Computed values

compound	symmetry	functional	G (polycrystalline average) [GPa]	polycrystalline Young's modulus E [GPa]	Poisson's ratio (polycrystalline average)	elastic stiffness c11 [GPa]	elastic stiffness c12 [GPa]	elastic stiffness c13 [GPa]
La3S4	I-43d, cubic	HSE06	22.0	60.7	0.379	104	73.5	73.5